Computed values

Task: estimate the ωB97M-V//ωB97X-D3(BJ) result for the reactant complex of the gas-phase ligand exchange Ni(acac)2 + Si2H6 → NiH(acac) + CH3C(O)CHC(CH3)OSiH2SiH3 (triplet; acac: acetylacetonate) (remark: not checked against measurements; a ground state's spin is unsure).
Answer: H(298 K) − ΣH(free reactants, 298 K) -25.2 kJ/mol